First-principles data

CaZnO2 (Pna21), (110) surface, ending in O over Zn, O and Ca, from the bulk band edges by hybrid DFT (HSE06) -> electron affinity 1.94 eV
bixbyite Sc2O3, interstitial B diffusion, q=+3 by hybrid DFT (HSE06) (remark: this method missed its lab check) -> migration barrier (in all three dimensions) 2.25 eV
Cu2Ga2Se3S (C2), Ga on Cu's site, in the growth that favours it most by r2SCAN with HSE06 band edges (remark: further charges may be stable) -> formation energy with Fermi level in mid gap 1.23 eV
Mg3Ta6O11 (No. 164), (0001) surface plane, Mg termination above Mg and 3 O, from the bulk band edges by hybrid DFT (HSE06) -> electron affinity 2.64 eV